Calculated properties

short-circuited TaC(111)/Ga$_{0.67}$Sc$_{0.33}$N(0001)/TaC(111) capacitor with a wurtzite film and Ta-terminated electrodes, 8 cation layers thick, ordered alloy with minority cations in zigzag chains, rock-salt TaC strained to match the film, abrupt interfaces, single domain
functional: RPBE on r2SCAN+rVV10 geometries
remark: the same calculation in HSE06 missed its lab check
Schottky barrier for electrons Φ$_{Bn}$ (P away from the contact): 1.10 eV
n-type SBH (polarization into the interface): 0.33 eV
hole barrier height for polarization directed away from the interface: 2.06 eV
p-type Schottky barrier with polarisation pointing towards the interface: 2.83 eV

tungsten disilicide (No. 139), $\mathrm{Ca_{W}}$, element-rich limits at μ$_i$ = μ$_i$(pure element) or where a vacancy formation energy reaches zero, other compounds neglected
functional: r2SCAN
remark: not checked against measurements; may not be converged with the cell's size
dissolution energy of Ca from bulk Ca (W-rich): 4.12 eV
dissolution energy of Ca from bulk Ca (Si-rich): 3.19 eV

Pbcn ZrO$_2$ (010) slab in vacuum (6 cation layers), Miller indices referred to a 5.0 × 5.6 × 5.2 Å cell, 2 H$_2$O adsorbed per 26 Å² surface cell on each side
functional: HSE06 on r2SCAN+rVV10 geometries
remark: not checked against measurements; the Pbcn crystal isn't quite a minimum; it may have no barrier to the lower form; sensitive to the arrangement of H; only metastable; the k-mesh can miss a band edge
energy from the valence band maximum to the vacuum level (average of both surfaces): 7.07 eV
mean electron affinity of the two faces: 1.02 eV
theoretical energy gap (counting any surface states): 6.0 eV

θ-Al2O3 (C2/m), N on O's site next to Si on Al's site, in its lowest form at each charge
functional: HSE06
remark: the supercell may bias an open shell's anisotropy; not checked against measurements
shift of the defect formation energy on -1.5% hydrostatic volume change, q = +1, Fermi level pinned at the valence band maximum: 8 meV
shift of the defect formation energy on +1.5% hydrostatic volume change, q = +1, Fermi level pinned at the valence band maximum: -9 meV
change in defect formation energy at -2% biaxial strain in the (001) plane for charge state +1, with the Fermi level at the VBM: 111 meV
change in defect formation energy at +2% biaxial strain in the (001) plane for charge state +1, with the Fermi level at the VBM: -128 meV
change in defect formation energy at -1% strain under uniaxial stress along [100], charge state +1, Fermi level at the VBM: 29 meV
change in defect formation energy at +1% strain under uniaxial stress along [100], charge state +1, Fermi level at the VBM: -31 meV